Simulation summary

With LAK on r²SCAN geometries, we obtain for a Ga atom (bonded to 4 O at 1.80 to 1.93 Å) in InGaZnO$_{4}$ in a low-density amorphous state at 4.75 g/cm³ (sample 2, generated by quenching, no defect introduced) (remark: such values missed their lab check; a learned potential made the glass) a quadrupole coupling C_Q of ⁷¹Ga of 24.8 MHz.